The (001) surface of PdSn4 in Ccce (9.8 Å film) was studied in r2SCAN, where its density of electronic states g(E) within roughly 0.2 eV on either side of the Fermi level equals 0.538 states/eV per atom.

rhombohedral Bi in R-3m was studied in PBE (remark: doubtful), where its density of electronic states g(E) within roughly 0.2 eV on either side of the Fermi level equals 0.075 states/eV per atom.

Within LDA, AlCu(11-20) in R-3m (9.7 Å film) is found to have a density of electronic states g(E) within roughly 0.2 eV on either side of the Fermi level of 0.392 states/eV per atom.

The (100) surface of BaAg2As2 in I4/mmm (4.5 Å film) was studied in PBEsol (remark: doubtful), where its density of electronic states g(E) within roughly 0.2 eV on either side of the Fermi level equals 0.255 states/eV per atom.